DFT results

We ran DFT (r2SCAN) on an O vacancy in a stack of amorphous ZrO2 between TiN(001) electrodes with 5.2 more O per nm² (9.6 Å from the electrode's outer plane at interface 2, in the amorphous ZrO2, at a site bonded to 3 Zr, 8.6×10¹³ per cm²) (remark: one site in one model; only metastable here) and found that its defect charge state in electronic equilibrium with the electrode is 1 e, its Bader charge transfer from defect to electrode, in electrons gained by the electrode is 0.32 and its shortest distance between Zr atoms across the vacancy is 3.45 angstrom.